Within r2SCAN+SOC, Y3Ag3Al7Ge [Cm] (close pair) is found to have a density of states within about 0.4 eV of the Fermi level of 0.367 states/eV per atom.
A neutral La vacancy (next to 2 C, 1 N and 3 O) in La6CN2O3 [C2/m] (36-atom cell) was studied in HSE06, where its density of states within about 0.4 eV of the Fermi level equals 0.157 states/eV per atom.
Within r2SCAN, a Zn atom occupying a Co lattice site (site 3 of 7) in Ni2Co7Fe [No. 156] (3.57% Zn) is found to have a density of states within about 0.4 eV of the Fermi level of 0.713 states/eV per atom, a spin polarisation near the Fermi level of -64.75 %, a net spin moment of the cell of 63.9 μB and a largest spin moment on one atom of 2.746 μB.
Ni4Zr12Si11Ge [No. 1] was studied in r2SCAN, where its density of states within about 0.4 eV of the Fermi level equals 0.464 states/eV per atom.